formula  symmetry  system  method  remark  result
copper aluminum telluride  P3m1  +1% biaxial strain in the (0001) plane  DFT (PBEsol)  -  ΔE vs. the undeformed cell 1.720 meV atom⁻¹; average in-plane stress (σ_xx + σ_yy)/2 (tensile > 0) 1.051 GPa
TaW3S8  Cm  -2% biaxial strain in the (100) plane  GFN1-xTB (tight binding)  -  cell volume per atom 16.1 A^3/atom
Al₄B₄N₄As₃P  P6̄m2  -  r²SCAN+D3(BJ)-ATM  -  cell volume per atom 15.6 A^3/atom
TiWO₅  Pmn2₁  -  WC  -  E_f -2.56 eV per atom
cadmium(II) bromide  -  isolated sheet  DFT (PBEsol)  without LO-TO splitting  highest Γ-point phonon frequency 180 cm^-1
MgB2C2  P-3m1  -  DFT (PBE)  -  crystal density 3.113 g/cm^3; ⟨d_NN⟩ 1.791 angstrom; lattice parameter along the a axis 2.827 angstrom; lattice constant c 5.393 angstrom; average B-site bond length (4 nearest neighbors) 1.715 angstrom
zirconium mononitride  P6₃/mmc  on the lattice of NbN  DFT (PBEsol)  -  near-Fermi-level density of states (DOS, window half-width ≈ 0.2 eV) 0.329 states/eV per atom; avg. Fermi velocity v_F 6.269 10⁵ m/s
Hf2ZrTi2N5  Cm  -  DFT (PBE)  -  calculated band gap E_g 0.00 eV
ZrSi₅N₈  Pm  -  PBE0@PBE  -  calculated band gap E_g 4.72 eV
AlB₃N₃As  P3m1  at 1 GPa  PBE+D3(BJ)  -  cell volume per atom 10.7 A^3/atom
Ag2CrO2F  C2/m  -  PBE+U  -  cell volume per atom 13.7 A^3/atom
Al₃PAsSb  P3m1  -  DFT (PBEsol)  -  calculated E_g (direct) 0.599 eV
W₂Se₃S  Cm  +2.4% biaxial strain in the (001) plane  rev-vdW-DF2  -  cell volume per atom 20.7 A^3/atom
LiScSTe  Pmm2  -2% biaxial strain in the (001) plane  PET-OMat-S (machine-learned potential)  -  lowest optical phonon frequency at Γ (imaginary shown as negative) 85.37 cm^-1
HfTaNb₂C₄  Cmmm  at 3 GPa  r2SCAN meta-GGA  -  near-Fermi-level density of states (DOS, window half-width ≈ 0.2 eV) 0.308 states/eV per atom
Cu₄In₃Sn  Pmm2  -  DFT (PBE)  -  E_f 0.02 eV per atom
Cu₂CoNi  P2/m  -  DFT (PBEsol)  -  total magnetic moment per atom 0.51 μ_B/atom
cubic caesium calcium chloride  -  +3% biaxial strain in the (110) plane  PET-MAD-S 1.6+D3(BJ) (machine-learned potential)  -  lowest optical phonon frequency at Γ (imaginary shown as negative) 39.16 cm^-1
CuCNSe  R3m  -  r2SCAN meta-GGA  doubtful: it includes the strain energy of another functional's geometry  E_f 0.24 eV per atom
Ga₂SeS  P3m1  -4.5% biaxial strain in the (0001) plane, other dimensions held  PBE+D3(BJ)  -  ΔE vs. the undeformed cell 42.62 meV atom⁻¹; average in-plane stress (σ_xx + σ_yy)/2 (tensile > 0) -7.009 GPa
GeTiO₄  P6₃mc  -  r2SCAN meta-GGA  -  electron band mass 4.24 mₑ
YScGaN3  I4mm  -  PET-OMAD-S (machine-learned potential)  -  lowest optical phonon frequency at Γ (imaginary shown as negative) -176.4 cm^-1
NiCu  P6̄m2  -  DFT-LDA  doubtful  near-Fermi-level density of states (DOS, window half-width ≈ 0.2 eV) 0.898 states/eV per atom; spin polarisation of the electronic states near the Fermi level -18.97 %
GeSi2  P-3m1  -3.6% biaxial strain in the (0001) plane, other dimensions held  Tersoff (force field)  -  ΔE vs. the undeformed cell 41.31 meV atom⁻¹; average in-plane stress (σ_xx + σ_yy)/2 (tensile > 0) -9.485 GPa